Compound, Space group, Case, Functional, Remark, Result
murdochite-type Mg6MnO8, -, +1% uniaxial strain along [001], PBEsol, -, magnetic moment per atom 0.2 μ_B/atom
rhombohedral Fe2CoMn3Ni2, R3m, -, r2SCAN, -, magnetic moment per atom 2.5 μ_B/atom
1T-niobium diselenide, P-3m1, -, LAK, doubtful: it includes the strain energy of another functional's geometry, enthalpy of formation -0.9 eV per atom
trigonal GeSn3S6Te2, P3m1, +1.12% shear strain between [11-20] and [1-100], vdW-DF-cx, "doubtful: the average over energy may be far from the value at the Fermi level itself, and can even change the other way", density of electronic states g(E) within roughly 0.4 eV on either side of the Fermi level 0.267 states/eV per atom
CsAg2OCl, P4/mmm, on the lattice of CsK2OCl, LDA, -, calculated energy gap 0.0 eV
tetragonal K5PdAgO2, P4/mmm, "+2% uniaxial strain along [001], other dimensions held", PBEsol, -, calculated energy gap 0.0 eV
triclinic PbBiAsO5, P-1, -, HSE06, -, enthalpy of formation -1.3 eV per atom
Ge2STe, Amm2, -, r2SCAN+rVV10, -, atomic volume 24 Å³/atom